## freestanding (100)-oriented monoclinic Hf0.5Zr0.5O2 (P21/c) thin film with a thickness of 6 cation layers, alternating Hf and Zr planes, 2×1 supercell, clean surfaces
r²SCAN+rVV10 results
remark: not checked against measurements
interlayer spacing between cation layers 1 and 2 (numbered from the surface, averaged over both faces): 2.203 Å
interlayer spacing between cation layers 2 and 3 (numbered from the surface, averaged over both faces): 2.797 Å
interlayer spacing between cation layers 3 and 4 (numbered from the surface, averaged over both faces): 2.245 Å

## free-standing HfO2 slab (parent phase: tetragonal P42/nmc, orientation: (001), cation layers: 6), 3.6 × 3.6 × 5.2 Å cell setting, +1.5% equibiaxial strain, adsorbate-free
r²SCAN+rVV10 results
remark: not checked against measurements; it may have no barrier to the lower form; only metastable
interlayer spacing between cation layers 1 and 2 (numbered from the surface, averaged over both faces): 2.731 Å
interlayer spacing between cation layers 2 and 3 (numbered from the surface, averaged over both faces): 2.564 Å
interlayer spacing between cation layers 3 and 4 (numbered from the surface, averaged over both faces): 2.598 Å

## freestanding (011)-oriented monoclinic ZrO2 (P21/c) thin film with a thickness of 8 cation layers, 1-by-2 cell, both faces clean
r²SCAN+rVV10 results
remark: not checked against measurements
interlayer spacing between cation layers 1 and 2 (numbered from the surface, averaged over both faces): 1.287 Å
interlayer spacing between cation layers 2 and 3 (numbered from the surface, averaged over both faces): 2.274 Å
interlayer spacing between cation layers 3 and 4 (numbered from the surface, averaged over both faces): 1.498 Å
interlayer spacing between cation layers 4 and 5 (numbered from the surface, averaged over both faces): 2.185 Å